Formula & Case & Theory & Remark & Relative enthalpy ΔH at 298 K (isolated reactants taken as zero) [kJ mol⁻¹] \\
\hline
reactant complex of the gas-phase oxidative addition Ru(acac)2(CO) + N2H4 → Ru(acac)2(NH2)2(CO) & singlet; acac: acetylacetonate & PW6B95-D3(BJ)//ωB97X-D3(BJ) & not checked against measurements & -129.4 \\
intermediate of the gas-phase reaction Hf(N(CH3)2)3Cp + cyclo[NHSiH2NHSiH2] → Hf(NHSiH2NHSiH2N(CH3)2)(N(CH3)2)2Cp & singlet, with both the old and the new bonds, off the path; second reactant: a molecular model of a silazane ring of two Si; surface modeled: silicon nitride & PBE0-D3(BJ)//ωB97X-D3(BJ) & not checked against measurements; a structure keeps a stray imaginary mode & -57.8 \\
reactant complex of the gas-phase abstraction Pt(MeCp)(CH3)3 + F → Pt(MeCp)(CH2)(CH3)2 + HF & doublet & PW6B95-D3(BJ)//ωB97X-D3(BJ) & not checked against measurements & -184.2 \\
reactant complex of the gas-phase ligand exchange Sc(Me-amd)Cp2 + BH3 → ScHCp2 + BH2N(C(CH3)(NCH3))(CH3) & singlet; Me-amd: N,N'-dimethylacetamidinate & r2SCAN-D4//ωB97X-D3(BJ) & not checked against measurements & -99.4 \\